First-principles data

Calculations on an O vacancy near the interface of amorphous HfO2 on single-layer WSe2 (at a depth of 6.3 Å in amorphous HfO2 from interface 1, 3-fold coordinated by Hf) with HSE06+D3(BJ) (remark: one site in one model; one charge is only metastable; the glass itself may hold the carrier; this method missed its lab check) yield a transition level above valence band of monolayer WSe2 (+1/0) of 2.08 eV, a transition level below conduction band of monolayer WSe2 (+1/0) of -0.33 eV, a transition level above valence band of amorphous HfO2 (+1/0) of 4.42 eV and a transition level below conduction band of amorphous HfO2 (+1/0) of 1.14 eV.